4H-silicon carbide, C self-interstitial paired with a B-on-Si substitution, minimum-energy configuration at every charge state by HSE06 (remark: not checked against measurements) → V_rel (q = -1, EF = VBM) 2.0 Å³, relaxation volume at charge -1, Fermi level at the bottom of the conduction band 1.6 Å³, dE_f/dε_∥ ((001) biaxial strain, tension positive, charge state -1, EF = E_VBM) 26 meV/%, dE_f/dε for uniaxial stress ∥ [100] (ε > 0 in tension, q = -1, EF = E_VBM, min. over orientations) -56 meV/%, upper limit over orientations of the formation energy vs. tensile strain slope, uniaxial stress along [100], charge -1, Fermi energy at the valence band edge 143 meV/%
SiMe3Cl adsorbed on GaN(10-10), with one F on each top Ga and one H on each top N, coverage 1.01 per nm², reacted: split into SiC3H9F (with F from the surface, unbound) and Cl (on Ga), 1 Si-Cl bond opened by r2SCAN+rVV10 (remark: not checked against measurements; other products may be lower) → reactive adsorption energy relative to the gas-phase molecule (negative = exothermic) -1.52 eV
shorted metal-ferroelectric-metal structure of Pca2_1 Hf0.5Zr0.5O2(001) with O-terminated RuO2(100) as top and bottom electrodes, 8 cation planes thick, ordered alloy, rutile RuO2 strained to fit the film, abrupt single-domain model, polarization counted from cubic fluorite, with 1 O removed for each outermost cation at its top interface, polarized toward the top interface by TASK on r2SCAN+rVV10 geometries (remark: not checked against measurements; an electrode reconstructed) → out-of-plane internal field E_int in the film (positive if parallel to the polarization) -7.5 MV/cm
(10-14) surface of MgCl2, reaction Mg* + 2 Cl* + 2 H2O(g) → Mg vacancy + Mg(OH)2(g) + 2 HCl(g) at a top Mg atom (originally bonded to 5 Cl), simulation cell with a 1.56 nm² cross-section parallel to the surface by r2SCAN+rVV10 (remark: this method missed its lab check on which materials etch) → overall reaction energy per atom removed 5.15 eV
amorphous mixed oxide of indium, gallium and zinc in the atomic proportions 1:4:1, O atom (bonded to 3 Ga at 1.88 to 1.94 Å), undefected host, quenched structure no. 6 by LAK on r2SCAN geometries (remark: such values missed their lab check; a learned potential made the glass) → electric quadrupole coupling constant C_Q of the O-17 nucleus 4.43 MHz
cubic hafnium nitride (Fm-3m, cubic), brittle cleavage parallel to the (111) crystallographic plane, for a stepped cleave in a cell measuring 3.20 by 5.54 Å by r2SCAN (remark: not checked against measurements; r2SCAN probably overstates the clean faces' magnetism) → Griffith work of fracture after relaxation (both fracture surfaces together, lowest-energy structure identified by r2SCAN) 5.06 J m⁻²
short-circuited WN(0001)/ZnO(0001)/WN(0001) capacitor with a wurtzite film and N-terminated electrodes, 8-cation-layer film, WN electrodes (NiAs structure) strained to the film's lattice, monodomain, sharp interfaces by HSE06 band edges on the r2SCAN+rVV10 line-up (remark: this method missed its lab check; an electrode reconstructed; a band edge is near the Fermi level in r2SCAN+rVV10, so carriers may spill into the film) → φBn at the interface where P points from the electrode into the film 0.54 eV, electron barrier height for polarization directed toward the interface 0.88 eV, Schottky barrier for holes ΦBp (P away from the contact) 2.01 eV, p-type SBH (polarization into the interface) 1.67 eV
an O vacancy with added F near the interface of SiO2 on the polar faces of 4H-SiC, 3.1 Å into the amorphous SiO2 from interface 1, the Si face, (0001), of 4H-SiC against SiO2 by r2SCAN (remark: one site in one model; not checked against measurements) → energy released on binding a free F atom, with the defect in charge state +1 both before and after 7.01 eV, energy released on binding a free F atom, with the defect in charge state 0 both before and after 4.61 eV, binding energy relative to an isolated F atom (positive if bound) with the Fermi level at the 4H-SiC valence band maximum 6.38 eV, fluorine binding energy referenced to the isolated atom (Fermi energy at the center of the 4H-SiC bandgap, positive if favorable) 5.40 eV, fluorine binding energy referenced to the isolated atom in the n-type limit (Fermi energy at the CBM of 4H-SiC, positive if favorable) 4.70 eV
orthorhombic (Pca2_1) HfO2(001) ferroelectric capacitor with Mo(110) electrodes at zero bias, 8 cation planes thick, bcc Mo strained to fit the film, abrupt single-domain model, polarization counted from cubic fluorite, with 1/2 O added and 1/2 H added for each outermost cation at its top interface by PBEsol on r2SCAN+rVV10 geometries (remark: not checked against measurements) → interface-averaged electron Schottky barrier in the up-polarized state minus that in the down-polarized state -0.32 eV, energy difference between polarization states (up minus down) -0.04 J m⁻²
β-ZrF4(100) with one added ZrF4 unit, reaction ZrH* + F* + H2(g) → ZrH2* + HF(g) at the added Zr atom (originally bonded to 6 F), 1.54 nm² cell by r2SCAN+rVV10 (remark: not checked against measurements) → reaction energy for uptake of the ligand 1.78 eV
gaseous ZnEt(NH2), name: amido(ethyl)zinc by binary-encounter-Bethe (BEB) theory on G0W0 levels//ωB97X-D3(BJ) (remark: this method missed its lab check) → maximum total electron ionization cross section σ_max 11.9 Å²
zinc telluride, interstitial Li by HSE06 (remark: the guest may have taken a host atom's site; this charge state isn't settled) → r_min(Li–Te), charge state q = -1 2.58 Å
bare Rh(111), I atom (bonded to H, and to 3 Rh of the surface) of intact adsorbed HI, coverage 1.01 per nm² by PBEsol ΔSCF on r2SCAN+rVV10 geometries (remark: not checked against measurements; at best metastable, as a reacted form is lower) → I 3d5/2 binding energy shift relative to I bonded to H in gas-phase HI (work function of the adsorbate-free surface added) -1.52 eV
Ga on Al's site near the interface of amorphous Al2O3 on amorphous InGaZnO4, 4.9 Å into the amorphous Al2O3 from interface 2, at a site bonded to 5 O by HISS (remark: one site in one model; shallow levels aren't counted) → most stable charge state over the full EF range of the a-InGaZnO4 bandgap 0.00 e
a-InZnO (In:Zn = 1:1), O atom (bonded to 2 In and 2 Zn; to 2 In and 1 Zn without the defect; 2.65 Å from the defect) at interstitial H (charge -1; as H on metal; nearest metals In at 1.9 Å, Zn at 2.0 Å, In at 2.2 Å, In at 3.0 Å and In at 3.4 Å) by LAK on r2SCAN geometries (remark: such values missed their lab check; a learned potential made the glass; usually not the lowest form at this charge; includes a lasting rearrangement of the glass) → electric quadrupole coupling constant C_Q of the O-17 nucleus 1.57 MHz
gas-phase ligand-exchange reaction ScBr3 + SiF4 → ScBr2F + SiBrF3 by r2SCAN-D4//ωB97X-D3(BJ) (remark: not checked against measurements) → ΔH of reaction at 298 K 45.1 kJ/mol